DFT results

Task: estimate the DFT-PBEsol result for monoclinic AlCu$_{3}$In$_{2}$O$_{6}$ [C2/m] (biaxially strained by +3% in the (001) plane).
Answer: first-shell Al bond distance (max.) 2.049 angstrom and strain component in the direction normal to (001) -2.811 %

Q: What does DFT-PBEsol give for Mg2Zn3O5 [R3m] (-1.5% biaxial strain in the (11-20) plane)?
A: The m$_{e}$* is 0.23 m0.

Q: What does rev-vdW-DF2 give for 1T-PtTe$_{2}$ (biaxially strained by -2% in the (10$\bar{1}$0) plane)?
A: The density of electronic states g(E) within roughly 0.2 eV on either side of the Fermi level is 0.432 states/eV per atom, the E$_{strained}$ − E$_{unstrained}$ is 6.747 meV per atom and the mean in-plane normal stress in the tension-positive convention is -2.180 GPa.

Q: What does RPBE give for GeSi3 [Cm] (-1% uniaxial strain along [001])?
A: The theoretical band gap is 0.41 eV.

Task: estimate the r²SCAN+rVV10 result for hexagonal PtSSe [P$\bar{6}$m2].
Answer: density of electronic states g(E) within roughly 0.2 eV on either side of the Fermi level 0.548 states/eV per atom

Task: estimate the PBE+D3(BJ) result for In3Ga4AlSe8 [P3m1] (+1% uniaxial strain along [1-100]).
Answer: mean transverse strain ε$_{trans}$ -0.250 %

Task: estimate the DFT-PBEsol result for In3PAs2 [I-4m2] (-1.5% biaxial strain in the (001) plane).
Answer: wavenumber of the lowest-lying optical phonon at the Brillouin zone centre (negative if imaginary) 47.51 1/cm

Task: estimate the DFT-PBEsol result for orthorhombic O$_{3}$SrZr [Imma].
Answer: first-shell Zr bond distance (max.) 2.092 angstrom

Q: What does DFT-PBEsol give for MgHf2O5 [Cmcm] (+1.5% uniaxial strain along [001])?
A: The volume is 13.2 A^3/atom.

Q: What does DFT-PBE give for a two-dimensional crystal of Te$_{2}$W?
A: The ionisation energy is 4.70 eV.

Q: What does PBE+U give for monoclinic As$_{2}$O$_{9}$Sr$_{2}$V [Cc]?
A: The ΔE$_{f}$ is -2.51 eV per atom.

Q: What does DFT-PBE give for orthorhombic AlAs$_{4}$Ga$_{4}$Sb [Imm2] (-3.6% [001] uniaxial strain, lateral dimensions fixed)?
A: The E$_{strained}$ − E$_{unstrained}$ is 9.636 meV per atom and the uniaxial normal stress (compression negative) is -3.463 GPa.

Task: estimate the rSCAN result for Sc2AlIn3N6 [P2/m] (remark: doubtful: it includes the strain energy of another functional's geometry).
Answer: ΔE$_{f}$ -0.82 eV per atom

Task: estimate the r²SCAN+D3(BJ) result for tetragonal CdO$_{4}$Sn$_{2}$Zn [P4/nmm].
Answer: volume 15.2 A^3/atom

Task: estimate the DFT-PBEsol result for a two-dimensional crystal of Ge$_{2}$SSe (+1.5% in-plane biaxial strain).
Answer: theoretical band gap 1.16 eV

Q: What does DFT-PBEsol give for rhombohedral O$_{2}$SSeSr$_{2}$ [R3m]?
A: The ΔE$_{f}$ is -1.76 eV per atom.

Q: What does GFN1-xTB (tight binding) give for rhombohedral GeSi$_{6}$Sn [R3m] ((0001) biaxial strain, ε$_{∥}$ = +3.6%, ε$_{⊥}$ = 0)?
A: The wavenumber of the lowest-lying optical phonon at the Brillouin zone centre (negative if imaginary) is 77.07 1/cm.

Q: What does GW (G0W0 from PBE) give for trigonal AsIn$_{2}$P [P3m1]?
A: The theoretical direct gap E$_{g}$,dir is 0.585 eV.

Q: What does DFT-r2SCAN give for trigonal Te [P3121] (+2% biaxial strain in the (0001) plane, other dimensions held)?
A: The E$_{strained}$ − E$_{unstrained}$ is 2.057 meV per atom and the mean in-plane normal stress in the tension-positive convention is 0.460 GPa.

Q: What does GFN1-xTB (tight binding) give for trigonal Mo$_{2}$SSe$_{3}$ [P3m1] (biaxially strained by -0.75% in the (0001) plane) (remark: doubtful: it relaxed to a cell whose proportions differ from the given one's by over 8%)?
A: The E$_{strained}$ − E$_{unstrained}$ is 1.206 meV per atom and the mean in-plane normal stress in the tension-positive convention is -1.285 GPa.

Task: estimate the DFT-r2SCAN result for fluorite-type F$_{2}$Mg.
Answer: theoretical band gap 7.34 eV
As measured, F2Mg (P42/mnm) has an optical gap of 11.8 eV (single crystal).

Q: What does DFT-r2SCAN give for HfZr2GeO8 [Amm2] (at 6 GPa)?
A: The theoretical band gap is 3.30 eV.

Task: estimate the MACE-MPA-0 (machine-learned potential) result for monoclinic NiSSeZn [Cm].
Answer: Θ$_{D}$ (elastic) 256.1 K

Q: What does revPBE give for tetragonal AgAuCu$_{2}$ [P4/mmm] (remark: doubtful)?
A: The average v$_{F}$ is 8.784 10⁵ m/s.